Within TASK, N on O's site near the interface of amorphous Al2O3 on amorphous InGa3Zn2O8 (0.7 Å into the amorphous Al2O3 from interface 1, at a site bonded to 3 Al) (remark: one site in one model; includes a wider rearrangement of the stack; not converged with the cell's size; the same calculation in HSE06 missed its lab check) is found to have an effective correlation energy U (charge +1) of 0.78 eV and an effective correlation energy U (charge 0) of 0.46 eV.
a missing Si atom close to the Al₂O₃/Si(001) heterointerface (4.6 Å into the Si from interface 2, the lower (001) face of Si against Al2O3, at a site bonded to 4 Si) was studied in HSE06 (remark: one site in one model; a nearby site is lower; a lower state of another sort isn't counted; not converged with the cell's size; this method missed its lab check), where its effective correlation energy U (charge -1) equals 0.07 eV and its effective correlation energy U (charge -2) equals 0.62 eV.
an interstitial H atom near the interface of Al₀.₅Ga₀.₅N strained in-plane to GaN(0001) (2.6 Å into the Al0.5Ga0.5N from interface 2, the N face, (000-1), of GaN against Al0.5Ga0.5N, bonded to 1 Ga + 1 N at charge +1, bonded to 1 Al + 2 Ga at charge -1) was studied in HSE06 (remark: one site in one model; this method missed its lab check), where its effective correlation energy U (charge 0) equals -1.79 eV.
Within TASK, interstitial H near the HfO₂/GaN(0001) interface (1.3 Å inside the amorphous HfO₂ from interface 1, where it meets the Ga face (0001) of GaN, charge +1 geometry bonded to 1 O, charge -1 geometry bonded to 2 Hf) (remark: one site in one model; includes a wider rearrangement of the stack; the H stays a proton, with its electrons on the stack's own atoms; not converged with the cell's size; the same calculation in HSE06 missed its lab check) is found to have an effective correlation energy U (charge 0) of -2.69 eV.
V_Si near the interface of Si₀.₅Ge₀.₅ grown pseudomorphically on Si(001) (2.1 Å deep in Si₀.₅Ge₀.₅ from interface 1, site coordinated by 1 Ge and 3 Si) was studied in r2SCAN (remark: one site in one model; the same calculation in HSE06 missed its lab check), where its effective correlation energy U (charge -1) equals 0.30 eV.
Within r2SCAN, an N vacancy near the interface of SiO2 on the polar faces of Al0.25Ga0.75N (0.7 Å into the Al0.25Ga0.75N from interface 2, the N face, (000-1), of Al0.25Ga0.75N against SiO2, at a site bonded to 1 Al + 2 Ga + 1 Si) (remark: one site in one model; the defect moves or rebonds away from this site; the same calculation in HSE06 missed its lab check) is found to have an effective correlation energy U (charge 0) of 0.34 eV.
an interface-adjacent O vacancy in the SiO₂/4H-SiC(11̄00) heterostructure (site in the amorphous SiO₂ film, 0.4 Å off interface 1, CN = 2 (Si)) was studied in TASK (remark: one site in one model; its rebonding leaves an atom further out short of a bond; involves a charge that breaks a bond of the interface's own; the same calculation in HSE06 missed its lab check), where its effective correlation energy U (charge 0) equals 2.71 eV and its effective correlation energy U (charge -1) equals 0.67 eV.
interstitial O near the interface of Si2N2O on Si(001) (4.4 Å into the amorphous Si2N2O from interface 1, bonded to 2 Si at charge 0, bonded to 3 Si at charge -2) was studied in HISS (remark: one site in one model; includes a wider rearrangement of the stack; not converged with the cell's size; the same calculation in HSE06 missed its lab check), where its effective correlation energy U (charge -1) equals -2.34 eV.
Within HSE06, O_i point defect near the interface of a-Al₂O₃ on a-SiO₂ (0.3 Å into the amorphous SiO2 from interface 2, bonded to 1 Al + 1 O + 1 Si at charge 0, bonded to 3 Al at charge -2) (remark: one site in one model; its depth differs with its charge; this method missed its lab check) is found to have an effective correlation energy U (charge -1) of -0.58 eV.
Within HSE06, a Ga-site vacancy close to the SiO₂/GaN(11̄00) interface (1.5 Å inside the GaN layer from interface no. 2, 4-fold N coordination) (remark: one site in one model; not converged with the cell's size; this method missed its lab check) is found to have an effective correlation energy U (charge -2) of 0.92 eV.
Within HSE06, an O vacancy near the interface of Al2O3 on Ga-terminated GaAs(001) (4.7 Å into the amorphous Al2O3 from interface 2, the lower cation-terminated (001) face of GaAs against Al2O3, at a site bonded to 4 Al) (remark: one site in one model; includes a wider rearrangement of the stack; not converged with the cell's size; a lower structure may be missing; this method missed its lab check) is found to have an effective correlation energy U (charge +1) of -0.63 eV.
Within HSE06, In_As in the vicinity of the HfO₂/InAs(001) (In-terminated) interface (1.1 Å into the InAs from interface 2, the lower cation-terminated (001) face of InAs against HfO2, at a site bonded to 4 In) (remark: one site in one model; includes a wider rearrangement of the stack; its depth differs with its charge; this method missed its lab check) is found to have an effective correlation energy U (charge 0) of 0.46 eV.
Within TASK, hydrogen interstitial near the interface between orthorhombic Hf₀.₅Zr₀.₅O₂(100) and amorphous SiO₂ (z = 1.8 Å into a-SiO₂ (z = 0 at interface 1), nearest bonded atoms 1 O at q = +1 and 1 Si at q = -1) (remark: one site in one model; the H stays a proton, with its electrons on the stack's own atoms; the same calculation in HSE06 missed its lab check) is found to have an effective correlation energy U (charge 0) of -3.45 eV.
a near-interface carbon interstitial in Al₂O₃/4H-SiC(0001) (Al₂O₃/4H-SiC interface #1 (Si-face, (0001)), 1.1 Å on the amorphous Al₂O₃ side, neighbours 1 Al + 2 O for q = +2 and 3 Al + 1 O for q = -2) was studied in HSE06 (remark: one site in one model; includes a wider rearrangement of the stack; the defect moves or rebonds away from this site; not converged with the cell's size; its depth differs with its charge; this method missed its lab check), where its effective correlation energy U (charge -1) equals -0.88 eV.
Within HSE06, an O vacancy near the interface of SiO₂ on Si₀.₇₅Ge₀.₂₅(110) strained to Si (site in the amorphous SiO₂ film, 2.4 Å off interface 1, CN = 2 (Si)) (remark: one site in one model; not converged with the cell's size; this method missed its lab check) is found to have an effective correlation energy U (charge +1) of -2.76 eV.
Within HSE06, indium vacancy near the interface of (110)-oriented In₀.₅Ga₀.₅As with Al₂O₃ (In₀.₅Ga₀.₅As side of interface 2, 2.6 Å in, lower In₀.₅Ga₀.₅As (110) face against Al₂O₃, 4 As first neighbours) (remark: one site in one model; the defect moves or rebonds away from this site; includes a wider rearrangement of the stack; this method missed its lab check) is found to have an effective correlation energy U (charge +1) of 1.27 eV.
N_i point defect near the interface of a-Al₂O₃ on a-InGaZn₄O₇ (1.7 Å into amorphous InGaZn₄O₇ from interface 1, bonded to 1 Al + 2 O at charge +3 and to 1 O + 3 Zn at charge -1) was studied in HSE06 (remark: one site in one model; its depth differs with its charge; this method missed its lab check), where its effective correlation energy U (charge 0) equals 0.45 eV.
N_O near the a-HfO₂/a-InGaZn₄O₇ interface (mixed Ga/In/Zn coordination (1/1/2), 1.9 Å inside a-InGaZn₄O₇ from interface 2) was studied in TASK (remark: one site in one model; a nearby site is lower; a lower state of another sort isn't counted; includes a wider rearrangement of the stack; not converged with the cell's size; the same calculation in HSE06 missed its lab check), where its effective correlation energy U (charge +4) equals -0.15 eV and its effective correlation energy U (charge +3) equals 0.82 eV.